Calculated properties

| compound | case | method | remark | result |
|---|---|---|---|---|
| α-AlF3(11-20) | reaction AlH2* + F* → Al vacancy + AlH2F(g) at a top Al atom (originally bonded to 5 F), 1.39 nm² cell | HSE06-D3(BJ)//r2SCAN+rVV10 | not checked against measurements | etch product desorption energy 3.35 eV |
| aqueous-phase reaction of HF, aided by H3O⁺, with the silicon nitride model compound Si(NH2)F2-NHSiH3 to break the Si–N bond | 3 more waters included explicitly, 1 mol dm⁻³ etchant with its components already associated, proceeds associatively | r2SCAN-D4/SMD//B3LYP-D4 | this method missed its lab check | free energy of the pre-reaction complex with respect to the isolated reactants at 25 °C 14.4 kJ mol⁻¹; ΔG‡(TS1) vs. separated reactants (Si–O formation + H transfer, 25 °C) 24.3 kJ mol⁻¹; Gibbs energy change from the separated reactants to the first intermediate (adduct) at 25 °C -23.1 kJ mol⁻¹; TS2 free energy vs. free reactants (3 H transfers, 25 °C) -23.6 kJ mol⁻¹; ΔG(separated reactants → adduct Int2) at 25 °C -26.8 kJ mol⁻¹; Gibbs free energy of TS3 (H transfer) relative to the separated reactants at 25 °C -28.0 kJ mol⁻¹ |